Simulation summary

When ScTi9N9 (space group P-1) is calculated with r²SCAN, the mass that the first step takes up as Ni is 29.3 %.